First-principles data

Na4SnS4 (sodium tetrathiostannate) (P-42_1c, No. 114), (001) slab, 3.5 Å thick by DFT-r2SCAN -> calculated E_gap 2.7 eV [experiment: bulk Na4SnS4 (tetragonal, second modification): band gap = 3.25 eV]
VScSi2(100) (Pmn2_1, No. 31), 7.2 Å thick by DFT-PBEsol -> vacuum work function 4.0 eV
LiOH (lithium hydroxide) (P4/nmm, No. 129), nanosheet, 2-layer slab by HSE06@PBE -> calculated E_gap 5.6 eV
Bi2CaO6 (Pmn2_1, No. 31) by AM05 -> hole effective mass (harmonic mean over directions) 3.485 m_e
WN (tungsten mononitride) (P6_3mc, No. 186), (10-10) slab, 10.1 Å thick by DFT-PBEsol -> vacuum work function 5.0 eV [experiment: WN (phase not stated): work function = 5 eV (capacitor top electrode material)]
Ca2Si2As2PBr3 (Cm, No. 8) by WC (remark: doubtful: it includes the strain energy of another functional's geometry) -> ΔE_mix vs. Cm Ca2Si2As3Br3 and Cm Ca2Si2P3Br3 0.084 meV per atom
InSb (indium antimonide) by DFT-PBEsol (remark: doubtful) -> highest Γ-point phonon frequency of the simulation cell 170.2 1/cm
Al3Ni2Co (Cmmm, No. 65), neutral v_Ni, 24-atom supercell by DFT-PBE -> density of states within about 0.4 eV of the Fermi energy 0.514 states/eV per atom, electron spin polarization in an energy window around EF -0.56 %, largest atomic spin magnetic moment 0.288 μB
CoFe6Mn (P4/mmm, No. 123), Cu_Co, substitution level 1/4 by DFT-PBE -> density of states within about 0.4 eV of the Fermi energy 0.969 states/eV per atom, electron spin polarization in an energy window around EF 19.69 %, net spin magnetisation per cell 62.11 μB, largest atomic spin magnetic moment 2.384 μB
TiHfSr2O6 (I4/m, No. 87) by DFT-r2SCAN (remark: doubtful) -> electron effective mass m* 0.82 m_e
Al2InAs2Sb (Imm2, No. 44) by r²SCAN+D3(BJ) (remark: doubtful: it includes the strain energy of another functional's geometry) -> ΔHf -0.4 eV atom⁻¹
ZnCuS2(010) (Pmc2_1, No. 26), 19.5 Å thick by PBE+D3 -> calculated E_gap 0.0 eV
AlGa3AsSb3 (R3m, No. 160), neutral Al_Sb (site 2 of 3), supercell size: 32 atoms, reference: pure elements by PBEsol+D3(BJ) (remark: doubtful: it includes the strain energy of another functional's geometry) -> energy of formation 1.4 eV
ZnCdNCl (R3m, No. 160) by DFT-PBEsol -> cell parameter a 3.462 Å, lattice parameter c 20.59 Å, ρ 5.296 g cm⁻³, avg. NN distance rNN 2.180 Å, shortest nearest-neighbor distance 2.011 Å
In2GaAlO6 (R3) by vdW-DF-cx (remark: doubtful) -> hole effective mass (harmonic mean over directions) 1.601 m_e
GeBiSb3Se7 (P3m1), neutral Se-on-Sb antisite (site 3 of 3), 36-atom cell by r²SCAN+rVV10 (remark: doubtful: the moment doesn't fit the electron count, so bands are partly filled on this k-mesh) -> net spin magnetisation per cell 0.741 μB, largest atomic spin magnetic moment 0.041 μB